DFT results

Calculations on electron-impact cracking of RhCl2Br gas to RhClBr⁺ + Cl + 2e⁻ with PBE0-D3(BJ)//ωB97X-D3(BJ) (remark: not checked against measurements; a ground state's spin is unsure) yield a thermochemical threshold at 0 K of 11.89 eV. With ωB97M-V//ωB97X-D3(BJ), we obtain for the gas-phase dissociative electron attachment e⁻ + Ni(CO)2(py) → Ni(CO)(py)⁻ + CO (py: pyridine) (remark: not checked against measurements; the double hybrid and the other functionals disagree) a thermochemical threshold at 0 K of 0.49 eV. With B2GP-PLYP-D3(BJ)//ωB97X-D3(BJ), we obtain for the gas-phase ion-pair formation e⁻ + Nb(O)Me → NbMe⁺ + O⁻ + e⁻ (remark: not checked against measurements) a thermochemical threshold at 0 K of 13.06 eV. Calculations on dissociative electron attachment to gas-phase SiF2BrI yielding Br⁻ and SiF2I with r2SCAN-D4//ωB97X-D3(BJ) (remark: not checked against measurements) yield a thermochemical threshold at 0 K of 0.61 eV. Calculations on electron-impact cracking of RhOF2 gas to RhOF⁺ + F + 2e⁻ with PBE0-D3(BJ)//ωB97X-D3(BJ) (remark: not checked against measurements) yield a thermochemical threshold at 0 K of 13.53 eV. With B2GP-PLYP-D3(BJ)//ωB97X-D3(BJ), we obtain for the gas-phase dissociative ionization e⁻ + AlMe2(dmp) → AlMe(dmp)⁺ + CH3 + 2 e⁻ (dmp: 3-dimethylaminopropyl) (remark: not checked against measurements) a thermochemical threshold at 0 K of 8.21 eV. Calculations on the gas-phase dissociative ionization e⁻ + NtBu → tBu + N⁺ + 2 e⁻ (parent molecule: tert-butylnitrene) with PBE0-D3(BJ)//ωB97X-D3(BJ) (remark: not checked against measurements) yield a thermochemical threshold at 0 K of 17.80 eV. Calculations on the gas-phase dissociative electron attachment e⁻ + Ti(NCO)(OMe)3 → Ti(NCO)(OMe)2⁻ + OCH3 with B2GP-PLYP-D3(BJ)//ωB97X-D3(BJ) (remark: not checked against measurements; a ground state's spin is unsure) yield a thermochemical threshold at 0 K of 3.60 eV. Calculations on electron-impact cracking of HCO gas to CO⁺ + H + 2e⁻ with r2SCAN-D4//ωB97X-D3(BJ) (remark: not checked against measurements) yield a thermochemical threshold at 0 K of 14.78 eV. Calculations on dissociative electron attachment to gas-phase AsOCl yielding Cl⁻ and AsO with CCSD(T)//ωB97X-D3(BJ) (remark: not checked against measurements) yield a thermochemical threshold at 0 K of -0.14 eV. With ωB97M-V//ωB97X-D3(BJ), we obtain for the dipolar dissociation (DD) channel e⁻ + InCl2Br → Br⁻ + [InCl2]⁺ + e⁻ (gas phase) (remark: not checked against measurements) a thermochemical threshold at 0 K of 7.99 eV. Calculations on the dipolar dissociation (DD) channel e⁻ + TiOBr2 → Br⁻ + [TiOBr]⁺ + e⁻ (gas phase) with PBE0-D3(BJ)//ωB97X-D3(BJ) (remark: not checked against measurements) yield a thermochemical threshold at 0 K of 8.58 eV. Calculations on the gas-phase dissociative ionization e⁻ + TaEt → Ta⁺ + C2H5 + 2 e⁻ with PBE0-D3(BJ)//ωB97X-D3(BJ) (remark: not checked against measurements; an atom's spin-orbit lowering may be too small) yield a thermochemical threshold at 0 K of 9.73 eV. With ωB97M-V//ωB97X-D3(BJ), we obtain for the gas-phase DI process e⁻ + Cr(CO)6 → 2e⁻ + Cr(CO)5⁺ + CO (remark: far from the other functionals; the double hybrid and the other functionals disagree; may be wrong, to judge by measurements; a ground state's spin is unsure) a thermochemical threshold at 0 K of 9.09 eV. With PBE0-D3(BJ)//ωB97X-D3(BJ), we obtain for dissociative electron attachment to gas-phase SnF4(NH3) yielding F⁻ and SnF3(NH3) (remark: not checked against measurements) a thermochemical threshold at 0 K of 1.39 eV. Calculations on the gas-phase ion-pair formation e⁻ + (SiH2O)3 → H5O3Si3⁺ (SMILES O1[SiH]O[SiH2]O[SiH2]1) + H⁻ + e⁻ (parent molecule: cyclotrisiloxane) with r2SCAN-D4//ωB97X-D3(BJ) (remark: not checked against measurements) yield a thermochemical threshold at 0 K of 10.03 eV.